{"formula": "abstraction reaction B(CH3)3 + O → B(CH2)(CH3)2 + OH in the gas phase", "xc": "ωB97M-V//ωB97X-D3(BJ)", "Eckart tunneling factor at the highest transition state (100 °C)": 2.8, "Eckart tunneling factor at the highest transition state (200 °C)": 1.9, "Eckart tunneling factor at the highest transition state (300 °C)": 1.6, "Eckart tunneling factor at the highest transition state (400 °C)": 1.4}
{"formula": "gaseous ZnMe(SiCl3)", "case": "name: methyl(trichlorosilyl)zinc", "xc": "G0W0@ωB97X-D3(BJ)//ωB97X-D3(BJ)", "remark": "not checked against measurements", "binding energy of occupied level 14 (counted from the highest, with levels of like energy grouped) [eV]": 26.1}
{"formula": "the gas-phase ion-pair formation e⁻ + Pt(MeCp)HMe2 → Pt(MeCp)HMe⁺ + CH3⁻ + e⁻", "xc": "PBE0-D3(BJ)//ωB97X-D3(BJ)", "remark": "not checked against measurements", "thermochemical threshold energy at 0 K [eV]": 9.19}
{"formula": "amorphous oxide with a metal composition of In:Ga:Zn = 5:1:3", "case": "O atom (bonded to 2 In and 2 Zn; 3.09 Å from the defect) at an O vacancy holding one H (charge -1; as H on metal; the missing O was bonded to 1 In, 1 Ga and 1 Zn; nearest metals Zn at 1.5 Å, In at 2.1 Å, Ga at 2.5 Å, Zn at 3.3 Å and Zn at 3.4 Å)", "xc": "r²SCAN", "remark": "such values missed their lab check; a learned potential made the glass; it may ionize in a larger cell; metals trap two of the electrons, and in HSE06 such forms are almost never as stable as charge +1", "quadrupole coupling C_Q of ¹⁷O [MHz]": -0.81, "field-gradient asymmetry η": 0.69}
{"formula": "alpha-Ge", "case": "complex of Ga on a lattice site and Bi on a lattice site, at the measured lattice, charge 0, atom: Ge with 1 Ga at 2.40 Å and 3 Ge at 2.44 Å, 2.4 Å from the defect", "xc": "HSE06 ΔSCF on r²SCAN geometries", "remark": "such values missed their lab check; one k-point can split like atoms by about 0.3 eV", "core-level Ge 2p binding-energy shift (relative to the perfect crystal) [eV]": -0.29}
{"formula": "4H-SiC", "case": "complex of substitutional Be on the Si site and substitutional B on the C site, 4H polytype, charge 0, spin 1/2, on the hexagonal site of Si and the quasi-cubic site of C, about Cs symmetry, nucleus: B with 3 Si at 1.93 to 1.96 Å, part of the defect and with the most spin", "xc": "PBEsol on HSE06 geometries", "remark": "this charge is never the stable one; probably depends on the cell's size", "isotropic ¹¹B hyperfine coupling a [MHz]": 2.27, "axial ¹¹B hyperfine coupling b (A∥ = a + 2b) [MHz]": 8.57, "quadrupole coupling eQVzz/h of ¹¹B [MHz]": 4.73, "net spin on the atom (in its Voronoi cell) [electrons]": 0.109}
{"formula": "substitutionally Ta-doped Zn2SnO4 (P4122) (6.25% of Zn sites, 1.5×10²¹ cm⁻³)", "case": "ordered array of neutral impurities, 6 nearest-neighbor O, pure host's r2SCAN lattice, local symmetry 1, spin-orbit coupling neglected", "xc": "r²SCAN", "remark": "not checked against measurements; its carriers are neither clearly free nor bound", "calculated mean energy of the lowest minority-spin impurity band in the gap (above the valence band edge) [eV]": 0.15, "calculated bottom of the lowest minority-spin impurity band in the gap (above the valence band edge) [eV]": 0.10, "calculated top of the lowest minority-spin impurity band in the gap (above the valence band edge) [eV]": 0.20, "filling of the lowest minority-spin impurity band in the gap [%]": 100, "share on Ta of the lowest minority-spin impurity band in the gap [%]": 1, "share on Ta's neighbors of the lowest minority-spin impurity band in the gap [%]": 7}
{"formula": "ZnS in the cubic F-43m structure with 3.12% of the S atoms replaced by Cl (8.0×10²⁰ cm⁻³)", "case": "periodically doped with neutral impurities, r2SCAN cell parameters from before doping, excluding SOC", "xc": "TASK on r²SCAN geometries", "remark": "not checked against measurements; the sampled k-points may miss some valleys", "Fermi level above the conduction band edge (undoped host with as many electrons in jellium) [eV]": 0.868}
{"formula": "the reaction Ni(iPr-amd)2(g) + Al(CH3)3(g) → NiAl(s) + 2 CH3CH(CH3)NC(CH3)NC(CH3)CH3(g) + 3/2 C2H4(g) + 5/2 H2(g)", "case": "iPr-amd: N,N'-diisopropylacetamidinate", "xc": "RPBE//rev-vdW-DF2", "remark": "this method missed its lab check, putting depositions too far uphill", "electronic reaction energy [eV]": 0.35, "reaction free energy with each gas at 1 bar (200 °C) [eV]": -2.83, "reaction free energy with each gas at 1 bar (300 °C) [eV]": -3.37, "reaction free energy with each gas at 1 bar (400 °C) [eV]": -3.92}
{"formula": "(111)-oriented polar orthorhombic Hf0.5Zr0.5O2 (space group Pca2_1) between short-circuited (0001)-oriented ruthenium electrodes", "case": "6 cation planes thick, ordered alloy, hcp Ru strained to fit the film, abrupt single-domain model, polarization counted from cubic fluorite, with Sr in place of all the outermost cations and 1 O removed for each outermost cation at its top interface, polarized toward the top interface", "xc": "r²SCAN+rVV10", "remark": "the same calculation in HSE06 missed its lab check; rough, as the potential in the film isn't linear", "electron barrier (interface that the polarization points away from) [eV]": 1.65, "electron barrier (interface that the polarization points toward) [eV]": 2.67, "hole barrier (interface that the polarization points away from) [eV]": 3.02, "hole barrier (interface that the polarization points toward) [eV]": 1.99}
{"formula": "clean Mo(110)", "case": "band of the antisymmetric C-H stretch of CH3 bonded to O (2 modes per cell) at the reacting site before the step OMe* → H2C=O* + H* (earlier: OMe is adsorbed alone), cell covering 1.1 square nanometres", "xc": "r²SCAN+rVV10", "remark": "not checked against measurements", "infrared intensity (per cell, field normal to the surface) [km/mol]": 0.1}
{"formula": "hydroxylated anatase TiO2(001), with 4.7 terminal OH per nm²", "case": "reaction O-H* + TiCp(NMe2)3 → O-Ti(NMe2)3* + CpH (first ligand exchange), 1.28 nm² cell", "xc": "transition-state theory on r²SCAN+rVV10", "remark": "this method missed its lab check on barriers; a barrierless path may exist; a lower path may exist; charge probably enters the slab's conduction band, so it's sensitive to the k-mesh and method", "log10 of the rate constant of crossing the barrier in s⁻¹ (from the adsorbed state, 100 °C)": 1.5, "log10 of the rate constant of crossing the barrier in s⁻¹ (from the adsorbed state, 200 °C)": 4.0, "log10 of the rate constant of crossing the barrier in s⁻¹ (from the adsorbed state, 300 °C)": 5.6, "log10 of the rate constant of crossing the barrier in s⁻¹ (from the adsorbed state, 400 °C)": 6.8}
{"formula": "α-cristobalite SiO2(101) surface with 4.9 single silanol groups per nm²", "case": "band of the O-H stretch of weakly hydrogen-bonded OH bonded to Si (the lower in wavenumber of 2 such; 4 modes per cell) at the reacting site after the step O-MoOCl3* + NH3 → O-MoOCl2(NH2)* + HCl (earlier: MoOCl4 binds at O-H and loses Cl as HCl), cell covering 1.6 square nanometres", "xc": "rev-vdW-DF2", "remark": "not checked against measurements; the product may have lower forms", "infrared intensity (per cell, field normal to the surface) [km/mol]": 170}
{"formula": "amorphous oxide of Ga and Zn in the atomic ratio 1:1", "case": "Zn atom (bonded to 4 O; to 5 O without the defect; 3.02 Å from the defect) at an O vacancy holding one H (charge -1; as H on metal; the missing O was bonded to 2 Ga and 1 Zn; nearest metals Ga at 1.9 Å, Zn at 2.1 Å, Ga at 2.6 Å, Zn at 3.0 Å and Zn at 3.1 Å)", "xc": "r²SCAN", "remark": "such values missed their lab check; a learned potential made the glass; metals trap two of the electrons", "quadrupole coupling C_Q of ⁶⁷Zn [MHz]": 35.2, "field-gradient asymmetry η": 0.25}
{"formula": "unsupported 6-cation-layer slab model of the rutile (P42/mnm) GeO2 (101) surface", "case": "2×1 lateral supercell (A = 46 Å²), top and bottom surfaces each carrying 6 H2O", "xc": "r²SCAN on r²SCAN+rVV10 geometries", "remark": "the same calculation in r2SCAN+rVV10 missed its lab check", "surface energy (mean of both faces, relative to the crystal and free H2O at 0 K) [J/m2]": -0.8, "energy change from the bare film (per H2O taken up, negative if favorable) [eV]": -1.268}
{"formula": "P42/nmc tetragonal Hf0.5Zr0.5O2 containing 6.25% strontium and 6.25% tungsten on the metal sites", "case": "no applied stress, one SQS realization with cell contents Hf14Zr14Sr2W2O64", "xc": "r²SCAN+rVV10", "remark": "the tetragonal cell is distorted, and is tetragonal only on average", "mean Bader charge of Sr [e]": 1.60, "mean Bader charge of Hf [e]": 2.73, "mean Bader charge of Zr [e]": 2.69, "mean Bader charge of W [e]": 3.13, "mean Bader charge of O [e]": -1.33}
{"formula": "α-CaF2", "case": "complex of the F self-interstitial and substitutional O on the F site, minimum-energy configuration at every charge state", "xc": "DD-r²SCAN", "remark": "the spin is unsure; not checked against measurements", "lowest principal value of the elastic dipole (positive if it expands the crystal) (charge 0) [eV]": 2.7, "middle principal value of the elastic dipole (positive if it expands the crystal) (charge 0) [eV]": 6.0, "highest principal value of the elastic dipole (positive if it expands the crystal) (charge 0) [eV]": 6.0}
{"formula": "Bi-doped Si3Ge (P-4m2, 1.04% of Si sites substituted, 3.8×10²⁰ cm⁻³)", "case": "ordered (non-random) alloy, ordered array of neutral dopants, site adjacent to 2 Si and 2 Ge atoms, undoped-host r2SCAN cell, site point group C2v, SOC off", "xc": "r²SCAN", "remark": "the same calculation in HSE06 missed its lab check; another form is close in energy, and other methods may prefer it", "calculated change in the band gap on doping (between the host-like band edges) [eV]": -0.011}
{"formula": "an O vacancy with added NH near the interface of amorphous HfO2 on amorphous SiO2", "case": "0.3 Å into the amorphous HfO2 from interface 1", "xc": "r²SCAN", "remark": "one site in one model; one charge is only metastable; the glass itself may hold the carrier; the same calculation in HSE06 missed its lab check", "transition level above valence band of amorphous HfO2 (0/-1) [eV]": 4.53}
{"formula": "Mg_3 cluster on the clean TiC(100) surface", "case": "unreacted with the surface", "xc": "r²SCAN+rVV10", "remark": "this method missed its lab check", "energy of the heaped or upright form less the flat-lying form [eV]": 0.84}
{"formula": "the reaction Ru(CH3NC(CH3)NCH2)(Me-amd)* → Ru(Me-amd)* + CH3NC(CH3)NCH2* on Al/Ru-terminated RuAl(110)", "case": "Me-amd: N,N'-dimethylacetamidinate", "xc": "rev-vdW-DF2", "remark": "the barrier may be too low, as DFT didn't follow the whole path; the barrier may be far too high, as the path may not begin at the reactant's lowest pose", "Ru-N distance in the transition state (breaking bond) [Å]": 3.08, "magnitude of the transition state's imaginary frequency (rigid slab) [cm-1]": 50, "net Bader charge on the adsorbate in the transition state [e]": -1.61, "zero-point correction to the forward barrier [eV]": -0.05}
{"formula": "1H-WSe2 monolayer (free-standing) with two nearest-possible Se vacancies on opposite faces, plus one S atom", "xc": "r²SCAN+rVV10", "remark": "barely checked against measurements", "binding energy (at its deepest site, against the free atom, positive if bound) [eV]": 5.96, "energy relative to an adatom on the pristine sheet (at its deepest site) [eV]": -4.34}
{"formula": "CHCHCCH(ads) → C2H2(ads) + CHC(ads) on mixed-terminated (Hf/N) HfN(100)", "xc": "harmonic transition-state theory on optB88-vdW//rev-vdW-DF2", "remark": "the same calculation in rev-vdW-DF2 missed its lab check on barriers", "log10 of the forward rate constant in s⁻¹ (200 °C)": 0.2, "log10 of the forward rate constant in s⁻¹ (300 °C)": 2.5, "log10 of the forward rate constant in s⁻¹ (400 °C)": 4.1, "log10 of the backward rate constant in s⁻¹ (300 °C, per site at unit coverages)": 6.3}
{"formula": "N_O defect in a-In-Zn-O (In/Zn = 5/1)", "case": "per-site values, averaged", "xc": "HSE06 (relaxed in HSE06)", "remark": "a learned potential made the glass; not checked against measurements, and a related check on crystals missed", "transition level below conduction band (+1/0) [eV]": 0.09, "transition level below conduction band (0/-1) [eV]": 0.27}
{"formula": "isolated Ta adatom on Ti(0001) under 3% biaxial compressive strain", "xc": "r²SCAN+rVV10", "remark": "this method missed its lab check on metal adatoms; the clean slab's structure differs between functionals", "adsorption energy from the free atom (negative if bound) [eV]": -6.255}
{"formula": "bilayer of HfSSe (S-Hf-Se from the bottom) in AbC AcB stacking", "case": "stacking order: bottom → top, anions: uppercase", "xc": "r²SCAN+rVV10", "interlayer spacing between the facing atomic planes [Å]": 3.155, "interlayer shear mode of rigid layers [cm-1]": 12.0, "interlayer breathing mode of rigid layers [cm-1]": 27.7}
{"formula": "Y-O bond-breaking reaction in aqueous etching of Y silicate by the F⁻ ion (cluster model Y(OH)2(H2O)-OSi(OH)3)", "case": "extra explicit waters: 3, etchant: 1 M, path: new group binds to the metal first", "xc": "r²SCAN-D4/SMD//B3LYP-D4", "remark": "this method missed its lab check; the change with temperature is unreliable; the metal has fewer neighbors than in many solids, so may react far more easily than its film; the metal may hold too few waters; ωB97M-V's barriers on metals are below measured ones; forms with a further bridge, which can be much lower, were left out", "log10 of the Eyring rate per bond in s⁻¹ (80 °C, 1 mol/L of etchant)": 8.6}
{"formula": "interstitial N near the interface of SiO2 on Si3N4", "case": "1.1 Å into the amorphous SiO2 from interface 2, bonded to 1 N + 1 Si at charge +1, bonded to 3 Si at charge -3, Fermi level at the VBM of amorphous Si3N4, against N2 molecules", "xc": "HISS", "remark": "one site in one model; includes a wider rearrangement of the stack; the defect moves or rebonds away from this site; not converged with the cell's size; not checked against measurements", "formation energy (charge -2) [eV]": 8.52}
{"formula": "F adatom on Au(111)", "xc": "transition-state theory on PBEsol with r²SCAN+rVV10's prefactor", "remark": "the same calculation in r2SCAN+rVV10 missed its lab check on barriers", "rate per path of hopping in the easiest direction (25 °C) [s⁻¹]": 1.7e+11}
{"formula": "orthorhombic MoN", "sg": "Pnma", "case": "migration of the Fe interstitial, setting with b shortest and a longest", "xc": "RPBE on r²SCAN geometries", "magnetic moment of Fe (at the transition state) [μB]": 0.7}
{"formula": "hexagonal TaN", "sg": "P-6m2", "case": "unsupported (0001) film with a thickness of 1.3 nm, made, 9-atomic-layer slab, Ta termination on both surfaces, ordered O overlayer adsorbed on the upper one at a coverage of 6.7 atoms/nm², 300 K, current ∥ [11-20]", "xc": "r²SCAN", "remark": "not checked against measurements; a slightly lower magnetic state may exist", "ballistic conductance per width [G₀/nm]": 8.04, "ballistic conductance per cross-sectional area [×10¹⁵ S/m²]": 0.480, "ratio to the bulk's ballistic conductance per area": 13.4, "ratio to the bulk's conductivity (at the same constant relaxation time)": 12.5}
{"formula": "amorphous In-Ga-Zn oxide (In:Ga:Zn = 1:4:1)", "case": "Ga atom (bonded to 4 O; 3.09 Å from the defect) at interstitial H (charge -1; as H on metal; nearest metals Ga at 1.7 Å, Zn at 1.8 Å, Ga at 2.8 Å, Ga at 3.0 Å and Ga at 3.1 Å)", "xc": "r²SCAN", "remark": "such values missed their lab check; a learned potential made the glass; usually not the lowest form at this charge", "quadrupole coupling C_Q of ⁷¹Ga [MHz]": 13.9, "field-gradient asymmetry η": 0.89}